formula & symmetry & case & functional & remark & result \\
\hline
hexagonal BaCo$_3$Pb$_2$ & P6/mmm & - & OFR2 & doubtful & spin polarization near the Fermi level -30.64 %; maximum local spin moment 0.340 μ_B \\
Mn2Ga2Se5 & - & sheet, two layers, parallel, Se over Se & DFT-r2SCAN & doubtful & spin polarization near the Fermi level 76.02 % \\